Simulation summary

Q: What does r2SCAN+rVV10 give for FeB-type PtY?
A: The volume is 22 Å³ per atom.

Q: What does HSE06+D3 give for Ga2PbTe in I-42d?
A: The volume is 30 Å³ per atom.

Q: What does r2SCAN give for Pd5SbTl in P4/mmm, #123?
A: The volume is 18 Å³ per atom.

Q: What does r2SCAN+U give for CrNa2O4Rb in P21/m, #11?
A: The volume is 16 Å³ per atom.

Task: estimate the r2SCAN result for Sc3AlSi2 in Cmcm.
Answer: volume 19 Å³ per atom

Q: What does r2SCAN+U give for F7K3Mn2 in I4/mmm, #139?
A: The volume is 16 Å³ per atom.

Task: estimate the r2SCAN result for strontium niobium gallium silicate (Sr3Ga3NbSi2O14) in P321, #150.
Answer: volume 13 Å³ per atom

Task: estimate the r2SCAN result for HgAuSeF in P21/m.
Answer: volume 23 Å³ per atom

Q: What does r2SCAN+rVV10 give for zinc-blende beryllium polonide?
A: The volume is 25 Å³ per atom.

Q: What does r2SCAN+rVV10 give for V5S8 in C2/m?
A: The volume is 17 Å³ per atom.

Q: What does r2SCAN give for SrCoGa4 in Pmma?
A: The volume is 18 Å³ per atom.

Q: What does r2SCAN give for Nb13Pd3 in Amm2?
A: The volume is 17 Å³ per atom.